Computed values

GW (G0W0 from HSE06) gives Ga5C3N (#186) (on the lattice of Al5C3N) a calculated energy gap of 1.71 eV. mBEEF gives MgCuZn (#74) a near-Fermi-level density of states (DOS, window half-width ≈ 0.2 eV) of 0.241 states/eV per atom. PET-MAD-S 1.6 (machine-learned potential) gives Mg2Hg2Te3Se (#42) a K_0 of 40 GPa. optB88-vdW gives CaRh2GaSi (#107) (at 10 GPa) a mean atomic volume of 16.5 Å³ per atom.